Q: What does r²SCAN's bands and phonons, by Fröhlich's formula give for MgHfO3 (magnesium hafnium oxide) in R3c, no. 161?
A: The Fröhlich polaron coupling constant for the carrier type with stronger coupling, using phonons from r2SCAN is 5.0.

Task: estimate the r²SCAN+rVV10 result for MgInGaS4 (magnesium indium gallium sulfide) in I-4, no. 82.
Answer: mean atomic volume 23.1 Å³ per atom